Zn₃PtCa₃(201̄) surface in C2/m, outermost layer Ca, subsurface Ca, Ca and Zn
functional: r2SCAN
E_vac − E_F: 2.58 eV

C40 VSi2 in P6422, (10-10) surface, ending in half a plane of V over 2 Si
functional: r2SCAN
E_vac − E_F: 3.96 eV
experiment: VSi2 (P6222): work function = 3.2 eV (298 K)